First-principles data

Formula; Space group; Case; Theory; Average DOS within approximately ±0.4 eV of the Fermi level [states/eV per atom]
Cd4SnSe5; C2/m; neutral Sn-on-Se antisite (site 1 of 3), 30-atom cell; r2SCAN+D3(BJ)-ATM; 0.161